Calculations on the reaction O-H* + MoCl5 → O-MoCl4* + HCl at a full inhibitor layer of trimethoxy(propyl)silane (bound by Si(nPr)(OMe)3 + H* → SiC5H13O2* + CH4O; 2.8 per nm²), less one molecule per cell, on amorphous SiO₂ with 4.1×10¹⁴ OH/cm² (1.45 nm² cell, gas at 10 Pa) with transition-state theory on optB88-vdW//r2SCAN+rVV10 (remark: not checked against measurements; one patch of a glass that a learned potential made; the slab has a lower form; with estimated vibrations) yield a Arrhenius activation energy of the reaction from the adsorbed state (400 °C) of 1.04 eV, a log10 of the rate constant of the reaction from the adsorbed state in s⁻¹ (400 °C) of 5.4, a log10 of the reverse rate constant in s⁻¹ (400 °C) of 9.3, a Arrhenius activation energy of desorption of the gaseous product (400 °C) of 0.25 eV, a log10 of the rate constant of desorption of the gaseous product in s⁻¹ (400 °C) of 12.5 and a log10 of the reaction probability per collision (400 °C) of -2.9.